compound  case  method  remark  formation energy (gas-phase references: H$_2$O, CH$_4$, H$_2$) [eV]
HCOO adsorbed on Rh(211) precovered with 1.7 (Cp) per nm²  1.78 nm² cell  r2SCAN+rVV10//rev-vdW-DF2  the same calculation in rev-vdW-DF2 missed its lab check on clean surfaces; the search may have missed a lower arrangement of the layer; the slab's lower magnetic state isn't used  0.71